Compound; Symmetry; System; Functional; Remark; Result
orthorhombic NaScCl4; Pbcn, no. 60; (100) face; r²SCAN; -; surface energy 0.15 J/m2
hexagonal TlSnP; P63mc, no. 186; -; r2SCAN+rVV10; -; net moment 0.00 μB/atom
monoclinic Sc5As2; C2/c, no. 15; (11-1) face; r²SCAN; -; work function 3.22 eV
Ti2C; R-3m; spin-orbit: if heavy; r2SCAN with the coupling to phonons; -; Sommerfeld coefficient γ in r2SCAN, with any correction for spin-orbit coupling 6.69 mJ/(mol K²)
orthorhombic NaNb2O4; Imm2, no. 44; -; r2SCAN, from the Fermi surface; -; mean plasma frequency 2.40 eV
ZrGeO4; I41/a; -; a photodiode's simulation (drift-diffusion, with HSE06's gap and carriers and r2SCAN+rVV10's spectrum); -; "bandwidth-efficiency product 0.00 GHz; quantum efficiency at 980 nm 0.00 %"
CaRhSn2; Cmcm; (041) surface; r²SCAN; -; surface energy 0.82 J/m2
hexagonal TbHBr2; P63/mmc, no. 194; -; PBEsol, with the gap widened to HSE06's; 4f levels left out; "electronic permittivity with the gap widened to HSE06's 3.9; static permittivity with the gap widened to HSE06's 6.5"